DFT results

N in a subsurface interstitial site of stepped Rh(211), adsorbate density 9.9 N nm⁻² (7/cell), lowest-energy subsurface position of the weakest-bound atom for depths down to 2.15 Å, remaining adsorbates on the surface by rev-vdW-DF2 (remark: a whole plane shifted sideways, so it may depend on the slab's size) => N z-coordinate relative to the top atoms of the clean slab (positive towards vacuum) -1.62 Å, d_min(N–Rh) 1.93 Å, distance d_N–N to the nearest neighbouring N of the overlayer 2.75 Å, Bader charge on N -0.70 e